Formula; System; Functional; Result
intermediate in the gas-phase formation of NbH₃Cl₂ and BH₂Cl from NbH₂Cl₃ and BH₃ via ligand exchange; singlet, with both the reactant and the product bonds; ωB97X-D3(BJ); "entropy at 298 K and 1 bar relative to the separated reactants -163.3 J/(mol K); Nb-B distance (additional bond between the two reactants) 2.29 Å; Nb-B Mayer bond order (additional bond between the two reactants) 0.44; Nb-H distance (additional bond between the two reactants) 2.08 Å; Nb-H Mayer bond order (additional bond between the two reactants) 0.20; total Hirshfeld charge on the first reactant's atoms 0.08 e"
reactant complex of the gas-phase abstraction Ru(CH2CHCHCH2)(PhEt) + F → Ru(cyclo[C(CHCH3)CHCHCHCHCH])(CH2CHCHCH2) + HF; "doublet; PhEt: ethylbenzene"; ωB97X-D3(BJ); "entropy at 298 K and 1 bar relative to the separated reactants -92.1 J/(mol K); Ru-F distance (additional bond between the two reactants) 1.94 Å; Ru-F Mayer bond order (additional bond between the two reactants) 0.57; total Hirshfeld charge on the first reactant's atoms 0.37 e; net spin population on the first reactant's atoms 0.95"